First-principles data

rhombohedral LiCd5O3F5 in R3m, #160 / SevenNet-0 (machine-learned potential) / formation energy from the elements -1.73 eV atom⁻¹
cubic SrCo3Ru4O12 in Im-3, #204 / PBE+U / formation energy from the elements -1.57 eV atom⁻¹
trigonal ordered VS0.5Se1.5 in P3m1, #156 / PBE+D3(BJ) / formation energy from the elements -0.77 eV atom⁻¹
tetragonal ordered Ba0.5Ca0.5HfO3 in P4/mmm, #123 / DFT-PBEsol / formation energy from the elements -3.42 eV atom⁻¹